Simulation summary

When bulk SiGe (F-43m) in which 0.926% of the germanium sites are occupied by bismuth (impurity density 2.2×10²⁰ cm⁻³) (ordered alloy, periodic array of neutral dopants, at the undoped r2SCAN lattice, no spin-orbit coupling) is calculated with r²SCAN (remark: not checked against measurements), the energy of the conduction valley at L relative to the band edge (undoped host) is 0.421 eV and the change on doping in the energy of the conduction valley at L relative to the band edge is 0.019 eV.
We ran HSE06 on r2SCAN geometries on SiGe (F-43m) with Sb on 3.7% of the Ge sites (8.7×10²⁰ cm⁻³) (ordered alloy, periodic array of neutral dopants, at the undoped r2SCAN lattice, no spin-orbit coupling) (remark: not checked against measurements) and found that its energy of the conduction valley at L relative to the band edge (undoped host) is 0.430 eV and its change on doping in the energy of the conduction valley at L relative to the band edge is 0.032 eV.
We ran TASK on r2SCAN geometries on bulk GaAs (F-43m) in which 1.56% of the gallium sites are occupied by tin (impurity density 3.4×10²⁰ cm⁻³) (periodic array of neutral dopants, at the undoped r2SCAN lattice, no spin-orbit coupling) (remark: not checked against measurements) and found that its energy of the conduction valley at L relative to the band edge (undoped host) is 0.338 eV and its change on doping in the energy of the conduction valley at L relative to the band edge is 0.016 eV.
We ran TASK on r2SCAN geometries on GaAs (F-43m) with a substitutional cadmium concentration of 1.4×10²¹ cm⁻³ (6.25% of the gallium sublattice) (periodic array of neutral dopants, at the undoped r2SCAN lattice, no spin-orbit coupling) (remark: not checked against measurements) and found that its energy of the conduction valley at L relative to the band edge (undoped host) is 0.340 eV and its change on doping in the energy of the conduction valley at L relative to the band edge is -0.006 eV.
We ran TASK on r2SCAN geometries on SiGe (F-43m) with B on 1.56% of the Si sites (3.7×10²⁰ cm⁻³) (ordered alloy, periodic array of neutral dopants, at the undoped r2SCAN lattice, no spin-orbit coupling) (remark: not checked against measurements) and found that its energy of the conduction valley at L relative to the band edge (undoped host) is 0.541 eV and its change on doping in the energy of the conduction valley at L relative to the band edge is -0.020 eV.
When GaAs (F-43m) with a substitutional tellurium concentration of 1.4×10²¹ cm⁻³ (6.25% of the arsenic sublattice) (periodic array of neutral dopants, at the undoped r2SCAN lattice, no spin-orbit coupling) is calculated with r²SCAN (remark: not checked against measurements), the energy of the conduction valley at L relative to the band edge (undoped host) is 0.411 eV and the change on doping in the energy of the conduction valley at L relative to the band edge is -0.037 eV.